Simulation summary

## the reactant complex of the gas-phase reaction Mo(MeCp)(CO)(NO) + B(OH)(OSiH3)2 → MoH(OB(OSiH3)2)(MeCp)(CO)(NO), singlet; second reactant: a molecular model of boron's hydroxyl; surface modeled: silica
r2SCAN-D4//ωB97X-D3(BJ) results
remark: not checked against measurements
ΔH_298 with respect to the isolated reactants: -159.7 kJ/mol

## the product complex of the gas-phase ligand exchange MoCl5 + Al(CH3)3 → Mo(CH3)Cl4 + Al(CH3)2Cl, doublet
PW6B95-D3(BJ)//ωB97X-D3(BJ) results
remark: not checked against measurements
ΔH_298 with respect to the isolated reactants: -168.7 kJ/mol

## ligand-exchange intermediate for WOF4(g) + Al(CH3)3(g) → WO(CH3)F3(g) + Al(CH3)2F(g), singlet, with both the reactant and the product bonds
r2SCAN-D4//ωB97X-D3(BJ) (ωB97X-V for some structures) results
remark: not checked against measurements
ΔH_298 with respect to the isolated reactants: -73.9 kJ/mol

## pre-reaction complex of the gas-phase ligand exchange TiF4 + AlH(CH3)2 → TiHF3 + Al(CH3)2F, spin singlet
PBE0-D3(BJ)//ωB97X-D3(BJ) results
remark: not checked against measurements
ΔH_298 with respect to the isolated reactants: -54.9 kJ/mol

## Ta(C2H5)I4···Al(C2H5)2I product complex formed by gas-phase ligand exchange between TaI5 and Al(C2H5)3, spin singlet
PBE0-D3(BJ)//ωB97X-D3(BJ) results
remark: not checked against measurements
ΔH_298 with respect to the isolated reactants: -115.6 kJ/mol

## SiHCl2CH2CH3···AlH(C2H5)2 product complex formed by gas-phase ligand exchange between SiH2Cl2 and Al(C2H5)3, spin singlet
PW6B95-D3(BJ)//ωB97X-D3(BJ) results
remark: not checked against measurements
ΔH_298 with respect to the isolated reactants: -66.7 kJ/mol

## In(CH3)2Cl···SiH2ClCH3 product complex formed by gas-phase ligand exchange between In(CH3)3 and SiH2Cl2, spin singlet
PBE0-D3(BJ)//ωB97X-D3(BJ) results
remark: not checked against measurements
ΔH_298 with respect to the isolated reactants: -112.4 kJ/mol

## SiH3N(CH3)2···Cl pre-reaction complex for gas-phase abstraction leading to SiH3N(CH2)(CH3) + HCl, doublet spin state
PW6B95-D3(BJ)//ωB97X-D3(BJ) results
remark: not checked against measurements
ΔH_298 with respect to the isolated reactants: -93.5 kJ/mol

## prereaction complex for gas-phase formation of Rh(NH2)2Cl(PF3)2 from RhCl(PF3)2 and N2H4 by oxidative addition (OA), spin singlet
r2SCAN-D4//ωB97X-D3(BJ) results
remark: not checked against measurements
ΔH_298 with respect to the isolated reactants: -158.1 kJ/mol

## the reactant complex of the gas-phase reaction HfCp2Cl2 + SiH(OSiH3)3 → HfHCp2Cl + SiCl(OSiH3)3, singlet; second reactant: a molecular model of a hydride; surface modeled: silica
r2SCAN-D4//ωB97X-D3(BJ) results
remark: not checked against measurements
ΔH_298 with respect to the isolated reactants: -23.0 kJ/mol

## reactant-complex minimum on the gas-phase potential energy surface for HfCl4 + HOSiH2OSiH2OH → Hf(OSiH2OSiH2OH)Cl3 + HCl, singlet; second reactant: a molecular model of a pair of neighbouring silanols; surface modeled: silica
r2SCAN-D4//ωB97X-D3(BJ) results
remark: not checked against measurements
ΔH_298 with respect to the isolated reactants: -113.8 kJ/mol

## intermediate of the gas-phase ligand exchange MoH2Cp2 + Al(CH3)3 → MoH2(CH3)Cp + Al(CH3)2Cp, singlet, with both the reactant and the product bonds
r2SCAN-D4//ωB97X-D3(BJ) results
remark: not checked against measurements
ΔH_298 with respect to the isolated reactants: 150.2 kJ/mol